Simulation summary

A two-dimensional crystal of CdGeCl6 was studied in hybrid DFT (HSE06), where its ionisation energy equals 8.68 eV.
Within hybrid DFT (HSE06), a two-dimensional crystal of WSSe (in-plane ε_xx = ε_yy = -2%) (remark: doubtful: the step to a band edge, which was taken from another method's bands, may not hold here) is found to have an ionisation energy of 6.14 eV.
A sheet of PbF2 was studied in DFT (PBEsol), where its ionisation energy equals 6.83 eV.
Within DFT (PBEsol), a two-dimensional crystal of aluminum nitride is found to have an ionisation energy of 5.41 eV.